[HSEsol] AlGa2Pd2, slab cut parallel to the (10-10) plane, film thickness ~11 Å, plane indexed on the ordered lattice, Sn replacing the outermost Ga atoms: work function = 4.6 eV
[DFT-PBEsol] La3Y2, (10-11) film, about 9 Å thick ({733} on the underlying cubic axes): work function = 3.1 eV
[DFT-PBEsol] ordered Zr0.5Ti0.5Sb(100) surface (space group P2_1, monoclinic), slab thickness = 11.0 Å: work function = 3.9 eV
[DFT-PBEsol] Y3CuZn2 (space group P4/mmm), (101) surface, 6.6 Å film: work function = 3.7 eV
[DFT-PBEsol] Au2Bi2InSb, slab cut parallel to the (11-20) plane, film thickness ~9 Å, plane indexed on the ordered lattice, Ag replacing the outermost In atoms: work function = 4.3 eV
[SOGGA] Nb2Ta5, slab cut parallel to the (101) plane, film thickness ~10 Å, {710}-oriented with respect to the parent cubic axes, W in place of the outermost Ta: work function = 3.8 eV
[DFT-PBEsol] ordered Ga0.75Al0.25P0.5Sb0.5(11-20) surface (space group R3m, rhombohedral), slab thickness = 6.1 Å: work function = 5.0 eV
[DFT-r2SCAN] Al6Ir5Rh(010) surface (space group Cmmm, orthorhombic), slab thickness = 6.3 Å: work function = 5.0 eV
[DFT-HSE06] Ir3Ga2Al (space group P4/mmm), (110) surface, 8.5 Å film: work function = 5.1 eV
[DFT-r2SCAN] Al2Ti(10-10) surface (space group P6_3/mmc, hexagonal), slab thickness = 13.2 Å: work function = 4.1 eV
[HSEsol] Cu2Ni7(11-20) surface (space group P-31m, trigonal), slab thickness = 8.5 Å (remark: doubtful: the cells may be in different spin or electronic states, so their differences needn't come from the stated change): work function = 4.4 eV
[r²SCAN+SOC] Nb2NiS4Se2, Te replacing S (next to 3 Nb) in a sheet, 1 in every 12 substituted (remark: doubtful): work function = 5.4 eV
[DFT-r2SCAN] In2Mg5Sn2, slab cut parallel to the (001) plane, film thickness ~12 Å, plane indexed on the ordered lattice, Ga replacing the outermost In atoms: work function = 3.8 eV
[DFT-r2SCAN] N5Nb2Ti2Zr(110) surface (space group I4mm, tetragonal), slab thickness = 4.4 Å: work function = 2.6 eV
[rev-vdW-DF2] Au3In2Sn(010) surface (space group P2_1/m, monoclinic), slab thickness = 5.8 Å: work function = 4.5 eV
[DFT-PBEsol] Ru2ScZr(110) surface (space group Fm-3m, cubic), slab thickness = 6.8 Å: work function = 4.4 eV